r2SCAN+rVV10 shifted to the HSE06 gap run on trigonal Pb₂CdI₆ in P-31m finished: direct absorption edge (α = 1 μm⁻¹) = 3.32 eV, theoretical absorption threshold measured from the band-gap energy = 0.27 eV, direct absorption edge (α = 10 μm⁻¹) = 3.84 eV, direct contribution to the absorption coefficient at 589 nm = 0.00 per μm, η_max of an ideal 0.5 μm thick solar cell (direct transitions only) = 1.9 %
r2SCAN shifted to the HSE06 gap run on monoclinic Sr₆Lu₂Al₄O₁₅ in C2 finished: direct absorption edge (α = 1 μm⁻¹) = 5.84 eV, theoretical absorption threshold measured from the band-gap energy = 0.13 eV, direct absorption edge (α = 10 μm⁻¹) = 6.92 eV, direct contribution to the absorption coefficient at 589 nm = 0.00 per μm, η_max of an ideal 0.5 μm thick solar cell (direct transitions only) = 0.0 %